[SCAN+rVV10] MgCdV2O7 in C2 (remark: doubtful): hole conductivity effective mass (directional harmonic mean) = 3.099 m₀
[AM05] CsKAuP in P2_1/m, 2 GPa: computed energy band gap = 0.7 eV
[r²SCAN] TaGeP in P4/nmm: average volume per atom = 16 Å³/atom
[r²SCAN] Ca3In2Sn in Cmmm: average volume per atom = 28 Å³/atom